[DFT-PBEsol] substitutional Co on the Si site at the Si-terminated CoSi2(111)/Ti(0001) coincidence interface, one antisite atom per 0.86 nm², matched at 7:12 surface cells, rotated by 10.9°, Ti strained by -2.2% and -2.2% (remark: the same calculation in r2SCAN missed its lab check; an idealized interface, with no sites tried inside the Ti; the partner has distorted; the interface was relaxed in a higher electronic state; the conductor would break within itself first): Rice-Wang change in the work of separation per antisite atom (negative if embrittling) (antisite atom on the Ti fracture surface) = 0.56 eV